formula & symmetry & case & method & remark & result \\
\hline
low-density a-InGaZnO4 model with ρ = 4.75 g·cm⁻³ & - & In atom (neighbours O at 2.08, 2.09, 2.12 and 2.50 Å; H at 1.92 Å; nearest metal Ga at 3.21 Å; 1.92 Å from the defect) at an O vacancy holding one H (charge +1; as H on metal; the missing O was bonded to 3 In; nearest metals In at 2.2 Å, In at 2.2 Å, In at 3.0 Å, Zn at 3.2 Å and In at 3.7 Å) & LAK ΔSCF on r²SCAN geometries & not checked against measurements; a learned potential made the glass; without the cell's charged background, about 0.2 eV higher per unit of positive charge & In 3d core-level shift (CLS) from the mean In binding energy in the pristine film 0.34 eV \\
CH2CN* + O* → CHCN* + OH* on Cu(111) & - & - & r²SCAN+rVV10//rev-vdW-DF2 & not checked against measurements & reaction energy with each species adsorbed separately -0.18 eV \\
Cl-covered Ag(111) at a coverage of 10.4 Cl atoms/nm², starting from the clean surface & - & reaction Cl(g) → Cl(surface), 0.86 nm² slab cell & RPBE//r²SCAN+rVV10 & r2SCAN+rVV10 missed its lab check; a rebuilt layer, which a real surface needn't reach & ΔE_r averaged over coverage from 0 to this value -2.23 eV \\
clean Mo(110) surface & - & Cl atom (in Cl4Ta; bonded to Ta, and to 2 Mo of the surface; one of 2 alike) of the adsorbed product of the step TaCl5 → TaCl4* + Cl*, areal coverage of 0.89 per square nanometer & r²SCAN ΔSCF on r²SCAN+rVV10 geometries & not checked against measurements; the product may have lower forms & ΔE_B(Cl 2p3/2) vs. the mean for inequivalent Ta-bound Cl in TaCl5(g) after adding the work function Φ of the adsorbate-free surface -2.10 eV; initial-state part of the Cl 2p3/2 shift (relative to Cl bonded to Ta in gaseous TaCl5, the mean over its unlike such atoms, after adding the adsorbate-free surface's work function) 0.39 eV; final-state (screening) part of the Cl 2p3/2 shift (relative to Cl bonded to Ta in gaseous TaCl5, the mean over its unlike such atoms, after adding the adsorbate-free surface's work function) -2.49 eV \\
gas-phase reaction GeHI3 → GeI3 + H & - & - & a collision-limit estimate on PBE0-D3(BJ) & not checked against measurements & upper-limit estimate of log10(k_∞ / s⁻¹) at T = 200 °C -13.6; upper-limit estimate of log10(k_∞ / s⁻¹) at T = 300 °C -8.3; upper-limit estimate of log10(k_∞ / s⁻¹) at T = 400 °C -4.6 \\
alpha-quartz GeO2 & - & H_i defect, charge 0, spin 1/2, about C1 symmetry, nucleus: O with 2 Ge at 1.74 to 1.76 Å, 3.17 Å from the atom with the most spin & HSE06 & this charge is never the stable one & l = 1 component of the spin population in the atom's PAW sphere 0.003 electrons \\
InAs & F-43m, no. 216 & glide on (111) with slip vector 1/6[11-2], glide set, hole-doped to 2×10²⁰ h⁺/cm³ & r2SCAN & - & slip vector magnitude 2.494 Å \\
Zr2CuGe4 & Cmcm & r2SCAN structure, axes c < a < b & HSE06 + Boltzmann transport with a constant mean free path & the same calculation in r2SCAN missed its lab check; so anisotropic that a polycrystal's value can lie far from the mean & ordinary low-field Hall coefficient R_H for B ∥ a at 295 K (negative for electrons) 10.9 ×10⁻¹⁰ m³/C; normal Hall coefficient at 295 K (low field along b, negative for n-type conduction) 2.45 ×10⁻¹⁰ m³/C; low-field ordinary Hall coefficient R_H at 295 K for B ∥ c 12.1 ×10⁻¹⁰ m³/C; directionally averaged low-field Hall coefficient R_0 at T = 295 K 8.48 ×10⁻¹⁰ m³/C \\
zinc-blende AlAs & F-43m & O on As's site, charge -1, O relaxed off the site, no free-carrier scattering, 1e20 defects/cm³ & r²SCAN + T-matrix and Boltzmann transport & this method missed its lab check on dopants that give free carriers & κ_L (300 K, defect mass perturbation only) 59.8 W/(m·K) \\
amorphous indium gallium zinc oxide (In:Ga:Zn = 3:1:1 in atomic ratio) with interstitial fluorine & - & q = -1, fluoride, d(F–Ga) = 2.13 Å, d(F–In) = 2.13 Å & r2SCAN & a learned potential made the glass & highest harmonic wavenumber of the defect with the host atoms frozen 371 1/cm; Bader partial charge on that fluorine -0.81 e \\
CH2CHCHC* → CHCHCHC* + H* on Al/Rh-terminated RhAl(110) & - & - & rev-vdW-DF2 & this method missed its lab check & energy barrier for the surface reaction from the adsorbed initial state 0.76 eV \\
wurtzite AlN & P6_3mc, no. 186 & B_N defect, at the chemical-potential limit giving the lowest formation energy, Δμ(B) = -0.09 eV, Δμ(N) = -3.26 eV (elemental references) & r²SCAN with HSE06 band edges & an unsure finite-size correction; not checked against measurements & energy of formation for net charge +4 with the electron chemical potential at the VBM -1.78 eV; energy of formation for net charge +3 with the electron chemical potential at the VBM -0.61 eV \\
Si0.5Ge0.5 (001) surface, 2×1 reconstruction, no adsorbates & - & reaction SiH2Cl2(g) → SiHCl2* + H* (dissociative adsorption) at the two atoms of one dimer (bare Si and bare Si), in-plane supercell area 2.46 nm² & rev-vdW-DF2//r²SCAN+rVV10 & r2SCAN+rVV10 missed its lab check on barriers; one random arrangement of the alloy & forward reaction barrier from the adsorbed state 0.25 eV; transition-state energy relative to the separated reactants -0.12 eV; reverse reaction barrier 1.97 eV; overall barrier height, largest energy difference between any state and a later, higher one 0.25 eV \\
adsorbate-free Si(100) with buckled Si-Si dimers in a p(2×2) arrangement & - & N atom (in C6H18N3Sn; bonded to 2 C and Sn, and to Si of the surface; one of 2 alike) of reacted Sn(NMe2)4 (split into C6H18N3Sn (on Si) and C2H6N (on Si)), areal coverage of 0.85 per square nanometer & r²SCAN on r²SCAN+rVV10 geometries & other products may be lower & Bader charge on N in the ground state -1.49 e; final-state partial charge on N from Bader analysis, including the charge of the core hole -1.33 e; gain in QTAIM electron population of the adsorbate due to the core hole (exaggerates the charge transfer) 0.22 \\
L12 Al3Sc & Pm-3m & W on Al's site & PBEsol & not checked against measurements & ΔE^f (hydrostatic, ΔV/V_0 = -1.5%) 18 meV; ΔE^f (hydrostatic, ΔV/V_0 = +1.5%) -16 meV; formation energy relative to the unstrained crystal at -2% biaxial strain in the (001) plane, most stable orientation -62 meV; formation energy relative to the unstrained crystal at +2% biaxial strain in the (001) plane, most stable orientation -86 meV; change in defect formation energy at -1% strain under uniaxial stress along [100], most favorable orientation -13 meV; change in defect formation energy at +1% strain under uniaxial stress along [100], most favorable orientation -43 meV \\
unsupported (112) nanosheet comprising 16 cationic layers of t-ZrO2 (P42/nmc) & - & clean slab, indexed to a 3.6 × 3.6 × 5.2 Å bulk cell & one-shot HSE06 on r²SCAN+rVV10 orbitals and geometries & not checked against measurements; the k-mesh can miss a band edge & depth of the bulk conduction band minimum below the mean vacuum level of the two faces 1.98 eV \\
gaseous Ir(CO)3⁻ & - & singlet, anion of: tricarbonyliridium & ωB97X-D3(BJ) & - & q_Hirshfeld(Ir) -0.25 e; Hirshfeld fragment charge of each CO ligand -0.25 e \\
Ru(0001), with a quarter layer of O in hcp hollows (2×2) & - & O atom (in C8H10O2Ru; bonded to C, and to Ru of the surface; one of 2 alike) of the adsorbed product of the step Ru(dmbd)(CO)3 → Ru(dmbd)(CO)2* + CO* (dmbd = 2,3-dimethylbutadiene), coverage 0.99 per nm² & r²SCAN+rVV10 & the product may have lower forms & oxygen–carbon bond length 1.24 Å; interatomic distance of the O-Ru bond (adsorbate to substrate) 2.15 Å; height above the topmost non-hydrogen atom of the adsorbate-free surface 0.9 Å \\
a-Si3N4 with 4.3 NH2/nm² and 4.3 NH/nm² & - & reaction N-H* + SiMe2(C2H4CF3)(NMe2) → N-SiMe2(C2H4CF3)* + HNMe2 (SiMe2(C2H4CF3)(NMe2) = (dimethylamino)dimethyl(3,3,3-trifluoropropyl)silane), in-plane cell area 1.16 nm² & ωB97M-V//r²SCAN+rVV10 & r2SCAN+rVV10 missed its lab check on barriers; its edge-sharing tetrahedra may be unusually reactive; one patch of a glass that a learned potential made; the slab has a lower form & transition-state energy relative to the adsorbed state 1.40 eV; transition-state energy relative to the separated reactants 0.44 eV \\
α-AlF3(01-12), five-coordinated site & - & reaction Al* + 3 F* + SiBr4(g) → Al vacancy + AlF2Br(g) + SiFBr3(g) at a top Al atom (originally bonded to 5 F), 1.92 nm² slab cell & rev-vdW-DF2//r²SCAN+rVV10 & r2SCAN+rVV10 missed its lab check on which materials etch & ΔE_rxn per atom removed (overall reaction) 4.52 eV \\
Zn(C2H5)* → Zn* + C2H5* on Co(0001) & - & - & rev-vdW-DF2 & - & Zn-C bond length in the transition state (breaking bond) 2.17 Å; abs(ν_imag) at the TS, rigid slab 131 1/cm; net QTAIM charge on the adsorbate in the transition state 0.03 e; zero-point energy correction to the forward activation energy -0.06 eV \\
gas-phase ion-pair formation e⁻ + TeMe(CF3) → Te(CF3)⁻ + CH3⁺ + e⁻ & - & - & CCSD(T)//ωB97X-D3(BJ) & not checked against measurements & thermochemical threshold at 0 K 9.49 eV \\
gas-phase reaction ZrCp(NMe2)3 + H2O → ZrCp(NMe2)2(OH) + HNMe2 & - & - & PBE0-D3(BJ) & not checked against measurements; the reactants first form a complex; the barrier from the reactants' complex may be much higher & ΔH^‡ at 298 K for one step, referenced to isolated reactants -9.7 kJ mol⁻¹; ΔS_act at 298 K, 1 bar (one step, reactants at infinite separation) -176 J/(mol K) \\
face-centered cubic Au & - & Si_Au defect & RPBE & the same calculation in PBEsol missed its lab check & Ω_rel -2.6 Å³; biaxial strain coefficient of the formation energy, (111) plane, tensile strain positive 12 meV/%; dE_f/dε (uniaxial stress ∥ [100], tensile ε > 0) 2 meV/% \\